DFT results

ωB97M-V//PBE0-D3(BJ) gives gaseous Ge(OH)2 a ground-state 2S+1 of 1. scalar-relativistic ωB97M-V predicts that a free pair of neutral chlorine and tantalum atoms (lowest electronic state found, relative to the separate atoms) (remark: not checked against measurements; lacks spin-orbit coupling, which matters here) has a pair interaction energy at an interatomic distance of 1 Å of 131.2 eV, a pair interaction energy at an interatomic distance of 1.1 Å of 85.09 eV, a pair interaction energy at an interatomic distance of 1.2 Å of 54.49 eV, a pair interaction energy at an interatomic distance of 1.3 Å of 34.18 eV, a pair interaction energy at an interatomic distance of 1.4 Å of 20.76 eV and a pair interaction energy at an interatomic distance of 1.5 Å of 11.74 eV. harmonic transition-state theory on optB88-vdW//rev-vdW-DF2 predicts that the reaction H2* + Br* → HBr* + H* on Si-terminated hexagonal MoSi2(10-11) (remark: the same calculation in rev-vdW-DF2 missed its lab check on barriers; DFT didn't follow the whole path) has a log10 of the reverse reaction rate per site in s⁻¹ at unit coverages and 300 °C of 8.4. HSE06 on r²SCAN+rVV10 geometries predicts that a positively charged hydrogen interstitial bound to N at the 180° domain wall on the (10$\bar{1}$0) plane of wurtzite AlN (the zigzag inversion boundary IDB*, charge +1, one defect per 185 Å² of wall, wall moving held flat) (remark: not checked against measurements; the path didn't fully converge; uncorrected for its images' field, which can attract the wall) has an energy barrier for the domain wall to step through the defect in the easier direction of 4.967 eV, a domain-wall step barrier through the defect, harder direction of 5.722 eV, an overall barrier to wall passage through the defect, lower-barrier direction of 6.491 eV and an overall energy barrier for the domain wall to pass the defect, harder direction of 6.585 eV.